We ran HSEsol on a (110)-oriented slab of PdCuZnAl (about 11 Å thick, with Ga for the outermost Al) (remark: doubtful) and found that its density of states within about 0.2 eV of the Fermi level is 0.254 states/eV per atom.
We ran hybrid DFT (HSE06) on the (100) surface of WPt5 [Cmmm] (7.8 Å film) and found that its density of states within about 0.2 eV of the Fermi level is 0.534 states/eV per atom.
We ran DFT (LDA) on the (110) surface plane of Ti4IrAu [P4/mmm, #123] (8.6 Å film) and found that its density of states within about 0.2 eV of the Fermi level is 1.246 states/eV per atom.
When the (100) surface plane of Nb2MnSi2 [P4/mbm, #127] (12.6 Å film) is calculated with hybrid DFT (HSE06) (remark: not the ground state), the density of states within about 0.2 eV of the Fermi level is 0.310 states/eV per atom, the spin polarisation near the Fermi level is 29.06 % and the largest spin moment on one atom is 4.194 μB.
We ran hybrid DFT (HSE06) on the (100) surface of PtIn5 [I4/mcm] (3.5 Å film) and found that its density of states within about 0.2 eV of the Fermi level is 0.491 states/eV per atom.
We ran DFT (PBEsol) on the (0001) surface plane of NbNi3 [R-3m, #166] (19.2 Å film) and found that its density of states within about 0.2 eV of the Fermi level is 0.528 states/eV per atom.
When a (11-20)-oriented slab of Pt7Ni2 (about 7 Å thick ({211} on the underlying cubic axes)) is calculated with SCAN+rVV10, the density of states within about 0.2 eV of the Fermi level is 0.919 states/eV per atom, the spin polarisation near the Fermi level is -19.07 % and the largest spin moment on one atom is 1.319 μB.
When a two-dimensional crystal of 2H-niobium ditelluride (3 layers) is calculated with HSE06+D3(BJ), the density of states within about 0.2 eV of the Fermi level is 0.784 states/eV per atom.